Calculated properties

Crystal, System, Theory, Remark, IR intensity per cell from the dynamic dipole normal to the surface [km/mol]
Si(110) with each topmost Si atom capped by a single H, "band of the Si-H stretch of SiH bonded to three Si (the higher in wavenumber of 2 such; one mode per cell) at the reacting site after the step Si-H* + SiMe3(NMe2) → Si-SiMe3* + HNMe2, 1.3 nm² cell", rev-vdW-DF2, not checked against measurements; the product may have lower forms, 2.3
α-cristobalite SiO2(101) surface with 4.9 single silanol groups per nm², "band of the antisymmetric N-C stretch of CH3 bonded to N (mixed with the rock of CH3 bonded to N; bend of OH bonded to Si; the lower in wavenumber of 2 such; one mode per cell) at the reacting site after the step O-H* + HfCp(NMe2)3 → O-Hf(C5H5)(NMe2)2* + HNMe2, 1.6 nm² cell", r2SCAN+rVV10, not checked against measurements; the product may have lower forms, 6.2